compound	space group	theory	me* [m_0]
monoclinic Ga2 N4 Sn1 Zn1	Pm	HISS	0.20